| crystal | case | theory | remark | initial-state O 1s core-level binding energy shift relative to the O average in the defect-free film [eV] | initial-state O 1s core-level binding energy shift relative to the same atom in the defect-free structure [eV] |
|---|---|---|---|---|---|
| amorphous In-Ga-Zn-O (In:Ga:Zn = 3:1:1) | O atom (bonded to 3 In and 1 Zn; to 3 In without the defect; 3.91 Å from the defect) at an O vacancy holding one H (charge +1; as H on metal; the missing O was bonded to 2 In and 2 Zn; nearest metals Zn at 1.5 Å, In at 2.2 Å, In at 2.3 Å, Zn at 2.3 Å and Zn at 3.4 Å) | r2SCAN | not checked against measurements; a learned potential made the glass; without the cell's charged background, about 0.2 eV higher per unit of positive charge; with the core hole its sign may differ | 0.13 | 0.15 |